Calculated properties

When LaPtAl4Ge2 in R-3m is calculated with r²SCAN+rVV10, from the Fermi surface, the average Drude plasma frequency is 3.45 eV. When cubic intermetallic MgHfRh2 in No. 225 is calculated with r²SCAN, from the Fermi surface, the average Drude plasma frequency is 3.09 eV. When KW3O9 in P6/mmm is calculated with r²SCAN, from the Fermi surface, the average Drude plasma frequency is 3.58 eV. When PrRuRh2B2 in P6222 is calculated with r²SCAN+rVV10, from the Fermi surface, the average Drude plasma frequency is 3.74 eV. We ran r²SCAN+rVV10, from the Fermi surface on MoTe2 in Pmn21 and found that its average Drude plasma frequency is 1.04 eV. We ran r²SCAN+rVV10, from the Fermi surface on Pt3C2O2 in P-31m and found that its average Drude plasma frequency is 5.08 eV. We ran PBE, from the Fermi surface on hexagonal yttrium scandium germanide Y7Sc3Ge6 in No. 189 and found that its average Drude plasma frequency is 1.55 eV. When tetragonal Ni3LaBaAs3O in No. 129 is calculated with r²SCAN, from the Fermi surface, the average Drude plasma frequency is 4.01 eV. When hexagonal strontium calcium gallium silicide Sr2Ca3Ga5Si5 in No. 187 is calculated with r²SCAN+rVV10, from the Fermi surface, the average Drude plasma frequency is 3.45 eV. We ran r²SCAN, from the Fermi surface on Ti2GaSb3 in P-4m2 and found that its average Drude plasma frequency is 3.54 eV. When Ti6NbMo in R-3m is calculated with r²SCAN, from the Fermi surface, the average Drude plasma frequency is 3.62 eV. When hexagonal intermetallic ZrNi3 in No. 194 is calculated with r²SCAN, from the Fermi surface, the average Drude plasma frequency is 2.53 eV. When hexagonal strontium palladium phosphide SrPdP in No. 187 is calculated with PBEsol, from the Fermi surface, the average Drude plasma frequency is 4.82 eV. We ran r²SCAN+rVV10, from the Fermi surface on LaAuBi2 in P4/nmm and found that its average Drude plasma frequency is 4.44 eV. We ran PBEsol, from the Fermi surface on CuZr3Te6 in P21/m and found that its average Drude plasma frequency is 1.69 eV. We ran r²SCAN+rVV10, from the Fermi surface on AgTa4S8 in Pm and found that its average Drude plasma frequency is 2.17 eV. When hexagonal strontium palladium boride SrPd3B2 in No. 191 is calculated with r²SCAN, from the Fermi surface, the average Drude plasma frequency is 4.49 eV. We ran r²SCAN+rVV10, from the Fermi surface on Fe3Rh2Sn in P-3m1 and found that its average Drude plasma frequency is 4.81 eV. We ran r²SCAN, from the Fermi surface on monoclinic intermetallic PaUCo2 in No. 5 and found that its average Drude plasma frequency is 2.59 eV. We ran r²SCAN, from the Fermi surface on tetragonal intermetallic LaZn2Al2 in No. 139 and found that its average Drude plasma frequency is 4.75 eV. When NiCuBe2 in P4/mmm is calculated with r²SCAN, from the Fermi surface, the average Drude plasma frequency is 6.83 eV. When Ir4ZnB3 in Pmmm is calculated with r²SCAN, from the Fermi surface, the average Drude plasma frequency is 5.37 eV. When tetragonal radium germanide Ra5Ge3 in No. 140 is calculated with r²SCAN, from the Fermi surface, the average Drude plasma frequency is 1.70 eV. When SrLaNb2O6 in Fm-3m is calculated with r²SCAN, from the Fermi surface, the average Drude plasma frequency is 4.03 eV.